Compound  System  Theory  Remark  Result
W replacing Ga, plus added H, near the interface of an amorphous Al₂O₃ layer on amorphous InGa₃Zn₂O₈  d_int = 6.4 Å (in a-InGa₃Zn₂O₈, from interface #1)  r²SCAN  one site in one model; the glass itself may hold the carrier; includes a wider rearrangement of the stack; an unsure charge correction; not checked against measurements  trap energy ET − EV for the +4/+3 transition, with respect to the a-InGa₃Zn₂O₈ valence band 1.71 eV
interstitial O near the interface of amorphous HfO2 on amorphous InGa3Zn2O8  0.1 Å into the amorphous HfO2 from interface 2, bonded to 1 Hf + 2 O at charge +2, bonded to 2 Hf + 1 In at charge -2  HSE06  one site in one model; the glass itself may hold the carrier; this method missed its lab check  trap energy ET − EV for the +2/+1 transition, with respect to the a-InGa₃Zn₂O₈ valence band 0.60 eV; (+2/+1) charge transition level below the CBM of amorphous InGa₃Zn₂O₈ 2.26 eV; trap energy ET − EV for the +2/+1 transition, with respect to the a-HfO₂ valence band 0.54 eV; (+2/+1) charge transition level below the CBM of amorphous HfO₂ 5.02 eV; trap energy ET − EV for the +1/0 transition, with respect to the a-InGa₃Zn₂O₈ valence band 0.68 eV; (+1/0) charge transition level below the CBM of amorphous InGa₃Zn₂O₈ 2.18 eV